1. a-In-Zn-O (cation ratio In:Zn = 5:1), In atom (bonded to 4 O at 2.01 to 2.15 Å), quenched sample no. 3, free of defects: LAK on r2SCAN geometries (remark: such values missed their lab check, which had only other elements; a learned potential made the glass) nuclear quadrupole interaction constant C_Q(¹¹⁵In) -373 MHz
2. amorphous In-Ga-Zn oxide (In:Ga:Zn = 2:3:1), In atom (bonded to 4 O; to 5 O without the defect; 2.80 Å from the defect) at an O vacancy (charge 0; the missing O was bonded to 3 In and 1 Ga; nearest metals In at 1.7 Å, In at 2.3 Å, Ga at 2.5 Å, Ga at 2.8 Å and In at 2.8 Å): LAK on r2SCAN geometries (remark: such values missed their lab check, which had only other elements; a learned potential made the glass) nuclear quadrupole interaction constant C_Q(¹¹⁵In) -179 MHz
3. amorphous mixed oxide of indium, gallium and zinc in the atomic proportions 3:1:1, In atom (bonded to 6 O; 3.76 Å from the defect) at interstitial H (charge -1; as H on metal; nearest metals In at 1.7 Å, Ga at 2.4 Å, Ga at 2.9 Å, In at 2.9 Å and In at 3.2 Å): LAK on r2SCAN geometries (remark: such values missed their lab check, which had only other elements; a learned potential made the glass; usually not the lowest form at this charge) nuclear quadrupole interaction constant C_Q(¹¹⁵In) 161 MHz
4. a-In-Ga-O (cation ratio In:Ga = 3:1), In atom (with a share of the trapped electrons; neighbours O at 2.13, 2.16, 2.22 and 2.23 Å; nearest metal Ga at 2.68 Å; 1.6 Å from the defect) at an O vacancy (charge 0; the missing O was bonded to 2 In and 1 Ga; nearest metals In at 1.6 Å, Ga at 1.6 Å, In at 2.3 Å, In at 3.2 Å and Ga at 3.5 Å): LAK on r2SCAN geometries (remark: such values missed their lab check, which had only other elements; a learned potential made the glass) nuclear quadrupole interaction constant C_Q(¹¹⁵In) -149 MHz, asymmetry parameter of the nuclear quadrupole interaction 0.74
5. a-In-Ga-O (cation ratio In:Ga = 2:1), In atom (bonded to 5 O; 3.60 Å from the defect) at interstitial H (charge -1; as a hydroxyl; nearest metals In at 2.8 Å, In at 2.8 Å, In at 3.0 Å, In at 3.0 Å and In at 3.2 Å): LAK on r2SCAN geometries (remark: such values missed their lab check, which had only other elements; a learned potential made the glass; metals trap two of the electrons, and in HSE06 such forms are almost never as stable as charge +1; includes a lasting rearrangement of the glass) nuclear quadrupole interaction constant C_Q(¹¹⁵In) 143 MHz
6. a-In-Zn-O (cation ratio In:Zn = 2:1), In atom (bonded to 5 O; 3.28 Å from the defect) at interstitial H (charge -1; as H on metal; nearest metals Zn at 1.9 Å, In at 2.0 Å, Zn at 2.1 Å, Zn at 2.8 Å and In at 3.3 Å): HSE06 on r2SCAN geometries (remark: such values missed their lab check, which had only other elements; a learned potential made the glass; usually not the lowest form at this charge) nuclear quadrupole interaction constant C_Q(¹¹⁵In) -134 MHz
7. amorphous In-Ga-Zn oxide (In:Ga:Zn = 3:2:1), In atom (bonded to 6 O; 3.71 Å from the defect) at interstitial H (charge -1; as H on metal; nearest metals In at 1.8 Å, In at 1.9 Å, Ga at 2.9 Å, Ga at 3.0 Å and Ga at 3.1 Å): HSE06 on r2SCAN geometries (remark: such values missed their lab check, which had only other elements; a learned potential made the glass; usually not the lowest form at this charge; includes a lasting rearrangement of the glass) nuclear quadrupole interaction constant C_Q(¹¹⁵In) -245 MHz
8. amorphous mixed oxide of indium, gallium and zinc in the atomic proportions 2:1:2, In atom (bonded to 6 O at 2.12 to 2.35 Å), quenched sample no. 6, free of defects: r2SCAN with semicore states (remark: such values missed their lab check, which had only other elements; a learned potential made the glass) nuclear quadrupole interaction constant C_Q(¹¹⁵In) 101 MHz
9. amorphous In2O3, In atom (bonded to 6 O; 3.91 Å from the defect) at interstitial H (charge -1; as H on metal; nearest metals In at 2.0 Å, In at 2.1 Å, In at 2.4 Å, In at 2.8 Å and In at 3.3 Å): HSE06 on r2SCAN geometries (remark: such values missed their lab check, which had only other elements; a learned potential made the glass; usually not the lowest form at this charge) nuclear quadrupole interaction constant C_Q(¹¹⁵In) 201 MHz
10. amorphous mixed oxide of indium, gallium and zinc in the atomic proportions 1:1:2, In atom (bonded to 6 O; 2.84 Å from the defect) at interstitial H (charge -1; as a hydroxyl; nearest metals Ga at 2.3 Å, Ga at 2.4 Å, In at 2.8 Å, In at 2.8 Å and Zn at 2.9 Å): r2SCAN (remark: such values missed their lab check, which had only other elements; a learned potential made the glass; it may ionize in a larger cell; metals trap two of the electrons, and in HSE06 such forms are almost never as stable as charge +1; includes a lasting rearrangement of the glass) nuclear quadrupole interaction constant C_Q(¹¹⁵In) 314 MHz, asymmetry parameter of the nuclear quadrupole interaction 0.78
11. amorphous mixed oxide of indium, gallium and zinc in the atomic proportions 1:3:6, In atom (bonded to 5 O; 3.96 Å from the defect) at an O vacancy with one H 2.9 Å away (charge -1; as H on metal; the missing O was bonded to 1 Ga and 2 Zn; the metals nearest to the vacant site are Ga at 1.5 Å, Zn at 1.7 Å, Zn at 1.8 Å, Zn at 2.7 Å and Ga at 3.3 Å): HSE06 on r2SCAN geometries (remark: such values missed their lab check, which had only other elements; a learned potential made the glass; metals trap two of the electrons, and in HSE06 such forms are almost never as stable as charge +1) nuclear quadrupole interaction constant C_Q(¹¹⁵In) 205 MHz
12. amorphous mixed oxide of indium, gallium and zinc in the atomic proportions 2:1:3, In atom (with a share of the trapped electrons; neighbours O at 2.06, 2.19, 2.30 and 2.64 Å; nearest metal In at 2.73 Å; 1.56 Å from the defect) at an O vacancy with one H 2.2 Å away (charge -1; as H on metal; the missing O was bonded to 1 Ga and 2 Zn; the metals nearest to the vacant site are In at 1.6 Å, In at 1.8 Å, Ga at 2.5 Å, Zn at 2.6 Å and Zn at 3.2 Å): r2SCAN (remark: such values missed their lab check, which had only other elements; a learned potential made the glass; the structure isn't a minimum in HSE06; metals trap two of the electrons, and in HSE06 such forms are almost never as stable as charge +1; includes a lasting rearrangement of the glass) nuclear quadrupole interaction constant C_Q(¹¹⁵In) 331 MHz, asymmetry parameter of the nuclear quadrupole interaction 0.85